DFT results

Formula & Space group & System & Functional & Remark & Result & lab value \\
\hline
LiTa$_{2}$S$_{4}$ & P$\bar{3}$m1 & two-dimensional structure, number of layers: 2 & PBE+D3(BJ) & - & electron work function 5.8 eV & - \\
AlGaZnO$_{4}$ & Imma & gold replacing zinc (Au$_{\mathrm{Zn}}$), substitution level 1/4 & r2SCAN+rVV10 & - & net spin magnetization integrated over the cell 1 Bohr magnetons; highest spin moment of any atom 0.406 Bohr magnetons & - \\
NiCu5 & C2/m & (100) surface, 18.4 Å film & PBEsol & - & electron work function 5.0 eV & - \\
NiSi$_{2}$ & Fm$\bar{3}$m & neutral interstitial silicon (Si$_{\mathrm{i}}$), calculated in a cell of 24 atoms & PBEsol & - & largest displacement of a host atom 0.325 Å & - \\
C & - & two-dimensional structure, in-plane strain ε$_{xx}$ = ε$_{yy}$ = +3.2% & HSE03 & - & calculated HOMO-LUMO energy gap ΔE$_{HL}$ 0.000 eV & - \\
ordered Mg$_{0.2}$Hg$_{0.8}$Te & I$\bar{4}$m2 & (100)-oriented surface, t$_{film}$ = 6.9 Å & PBEsol & - & mean nearest-neighbor separation 2.771 Å; film thickness measured between the outermost atomic centers 5.104 Å; separation of the closest pair of atoms 2.734 Å & - \\
ZrTe$_{2}$ & P$\bar{3}$m1 & neutral interstitial oxygen atom (O$_{\mathrm{i}}$), 27-atom supercell, Te-rich conditions & SevenNet-l3i5 (machine-learned potential) & doubtful: it includes the strain energy of another functional's geometry & E$_{f}$ -1.7 eV & - \\
WRuN & P4/nmm & - & PBE & - & V/N 12 A^3/atom & - \\
MoTe$_{2}$ & Pa$\bar{3}$ & (001)-oriented surface, t$_{film}$ = 13.5 Å & r2SCAN & doubtful: the cells may differ in a second way, such as a distortion that only some of them made, so their differences needn't come from the stated change & DOS within ~0.2 eV of E$_{F}$ 0.588 states/eV per atom & - \\
PdCoIr2Si8 & Cmmm & Cu substituting for Ir, 1 in 4 & LDA & - & lattice parameter along the a axis 7.865 Å; b-axis lattice constant 11.17 Å; unit-cell parameter c 3.890 Å; average distance from the impurity site to the 8 nearest atoms 2.416 Å; ΔV/V (per-atom volumes) -0.987 % & - \\
wurtzite ZnTe & - & (11$\bar{2}$0)-oriented surface, t$_{film}$ = 10.7 Å & HSE06@PBE & - & electron affinity χ 2.9 eV & ZnTe (F-43m): electron affinity = 3.5 eV (300 K) \\
Pb$_{2}$CGe & R3m & (11$\bar{2}$0)-oriented surface, t$_{film}$ = 4.0 Å & PET-OMat-S (machine-learned potential) & - & specific surface energy 0.4 J/m^2 & - \\
Li4RhH4 & I4/m & (001) surface, 4.0 Å film & PBEsol & - & film thickness measured between the outermost atomic centers 2.011 Å; separation of the closest pair of atoms 1.700 Å & - \\
GeSi2C2Sn & P3m1 & (11-20) surface, 7.0 Å film & PBEsol & - & specific surface energy 1.1 J/m^2 & - \\
TaNbO$_{5}$ & Pmc2$_{1}$ & nitrogen replacing oxygen (N$_{\mathrm{O}}$) (next to 1 Nb and 2 Ta), substitution level 1/20 & SevenNet-0 (machine-learned potential) & - & substitutional energy 4.4 eV & - \\
VNb$_{2}$CN$_{2}$ & P$\bar{6}$m2 & molybdenum replacing vanadium (Mo$_{\mathrm{V}}$), substitution level 1/4 & PBEsol & - & DOS within ~0.4 eV of E$_{F}$ 0.324 states/eV per atom & - \\
CaCu5-type LaCu$_{5}$ & - & - & LDA & - & DOS within ~0.4 eV of E$_{F}$ 0.600 states/eV per atom & - \\
YAlO3 & R-3c & (11-20) surface, 10.6 Å film & PBE & - & electron affinity χ 2.5 eV & - \\
InGaAsSb & Pmm2 & - & PET-MAD-S 1.6 (machine-learned potential) & - & V/N 29 A^3/atom & - \\
La$_{3}$Y & P6$_{3}$/mmc & (0001)-oriented surface, t$_{film}$ = 12.0 Å & PBE & - & calculated bandgap 0.0 eV & bulk La0.75Y0.25 (alloy, dhcp, P63/mmc): band gap = 0 eV (a metal, no gap) \\
O1-LiTiS$_{2}$ & - & (10$\bar{1}$0)-oriented surface, t$_{film}$ = 11.7 Å & PBEsol & - & specific surface energy 0.7 J/m^2 & - \\
SiSe$_{2}$ & C2/c & arsenic replacing selenium (As$_{\mathrm{Se}}$), substitution level 1/24 & HSE06@PBE & - & calculated HOMO-LUMO energy gap ΔE$_{HL}$ 1.227 eV; net spin magnetization integrated over the cell 1 Bohr magnetons; highest spin moment of any atom 0.265 Bohr magnetons & - \\
InS & P6$_{3}$/mmc & - & LDA & doubtful: it includes the strain energy of another functional's geometry & ΔH$_{f}$ -0.6 eV/atom & InS (Pnnm): formation enthalpy = -138.1 kJ/mol (298.15 K) \\
Ta2Sn4S10TeSe & - & sheet & PBE & doubtful & electron work function 5.5 eV & - \\